Calculated properties

single magnesium atom on the (100) face of iron | RPBE | distance to the nearest Fe atom (at its lowest site): 2.75 Å | height above the clean surface's outermost atom (at its lowest site): 1.75 Å | Bader charge (at its lowest site): 0.94 e | magnitude of its Hirshfeld spin moment (at its lowest site): 0.14 μB